DFT results

compound & space group & system & functional & remark & result \\
\hline
Hf15SiO32 & P1 & - & r2SCAN, with faces that a learned potential relaxed and DFT didn't & - & E_f (5 nm NP, from slabs relaxed by MLIP, not DFT) -3.560 eV atom⁻¹ \\
X2-Sc2SiO5 & C2/c & - & an estimate of the branch point (r2SCAN+rVV10) & by a rule for s and p bands & branch-point energy relative to the valence band maximum 2.26 eV \\
Al2TeSe2 & R-3m & - & r2SCAN+rVV10 & - & formation energy -0.73 eV atom⁻¹ \\
thulium molybdenum oxide Tm2MoO6 & No. 15 & - & r²SCAN & - & bulk modulus B 139 GPa \\
LaBN & No. 63 & - & r²SCAN & - & cell volume per atom 14.3 Å³ per atom \\
dibismuth tritelluride & No. 12 & interstitial F & the study of a defect (r2SCAN+rVV10, against HSE06's band edges) & - & defect formation energy for a midgap Fermi level, minimized over the allowed atomic chemical potentials 0.86 eV; formation energy of the interstitial with the Fermi level at midgap, referenced to the pure element -2.54 eV \\
CaCuAs2 & Pnma & - & r²SCAN & - & computed electronic band gap 0.00 eV \\
calcium platinum silicide CaPtSi2 & No. 63 & (1 1 0) face & BEEF-vdW, on RPBE's structures & - & ΔE_CO* (BEEF-vdW) -0.70 eV \\
scandium sulfide Sc2S & No. 129 & - & r²SCAN & - & modulus of rigidity 50 GPa; Young modulus 124 GPa \\
Zr7O8N4 & No. 1 & interstitial Cu & r²SCAN & may include the filling of a band & E_bind (single Cu interstitial) -3.78 eV \\
zinc indium tin oxide ZnIn2SnO6 & No. 146 & - & HSE & - & HSE06 hole complexity factor 4.7; minimum effective mass of holes over all directions at the HSE06 level 3.53 mₑ; largest principal hole effective mass (HSE06) 4.80 mₑ; minimum same-k energy spacing between the topmost valence band and the next near the valence band maximum in HSE06 0.01 eV; assured hole Fermi surface complexity factor (HSE06) 3.2; assured valence-band density of states effective mass at the HSE06 level 7.89 mₑ \\
dysprosium tantalum carbide DyTaC2 & No. 166 & (10-14) face & r²SCAN & - & surface energy γ 1.36 J m⁻² \\